shorted metal/ferroelectric/metal capacitor with a tetragonal PbTiO3 (001) film (space group P4mm) between a SrO-ended SrRuO3(001) bottom contact and an Ir(001) top contact, 17 cation planes thick, ending in TiO2, cubic perovskite SrRuO3 and fcc Ir strained to fit the film, abrupt single-domain model, polarized away from the top interface, at the interface that the polarization points toward / r2SCAN+rVV10 (remark: not checked against measurements) / surface density of contacts between the film's Ti and the electrode's O 6.6 per nm² / minimum distance between Ti in the film and O in the electrode 1.80 Å / mean contact distance between the film's titanium and the electrode's oxygen atoms 1.80 Å / surface density of contacts between the film's O and the electrode's Sr 26.6 per nm² / minimum distance between O in the film and Sr in the electrode 2.99 Å / mean contact distance between the film's oxygen and the electrode's strontium atoms 2.99 Å